r2SCAN ΔSCF on r2SCAN+rVV10 geometries predicts that an Al atom (bonded to O and 2 C, and to 3 O of the surface) of intact adsorbed AlMe2(OiPr) on bare (0001) surface of α-Al2O3 (surface coverage 0.73 nm⁻²) (remark: its lab check passed, but had no case like this; at best metastable, as a reacted form is lower) has an Al 2p3/2 binding energy shift relative to the substrate peak of 1.24 eV, an initial-state contribution to the substrate-referenced aluminum 2p3/2 binding-energy shift of 1.27 eV and a final-state contribution to the Al 2p3/2 core-level shift relative to the substrate peak of -0.03 eV.